compound	symmetry	system	theory	remark	isotropic hyperfine coupling constant of ¹⁷⁷Hf [MHz]	¹⁷⁷Hf anisotropic hyperfine parameter b (A∥ = a + 2b) [MHz]
monoclinic HfO2	#14	H interstitial defect paired with a H interstitial defect, charge +1, spin 1/2, about C1 symmetry, nucleus: Hf with 7 O at 2.05 to 2.24 Å, 3.33 Å from the atom with the most spin	HSE06	hardly checked against measurements for such a metal; this charge is never the stable one; the orbital term is left out, and may be large; the isotropic part lacks core polarization	16.6	-0.84
HfZrO4	#7	Ga dopant on a Hf site, polar orthorhombic phase, Hf and Zr in alternate (001) planes, charge 0, spin 1/2, about C1 symmetry, nucleus: Hf with 7 O at 2.03 to 2.28 Å, 3.77 Å from the atom with the most spin	PBEsol on HSE06 geometries	a lower, rearranged state exists; the isotropic part lacks core polarization	-5.29	0.06
HfSiO4	#141	N dopant on an O site paired with an O monovacancy, charge 0, spin 1/2, about Cs symmetry, nucleus: Hf with 1 N at 2.11 Å and 7 O at 2.12 to 2.33 Å, 3.54 Å from the atom with the most spin	HSE06	this charge is never the stable one; the isotropic part lacks core polarization	64.3	3.75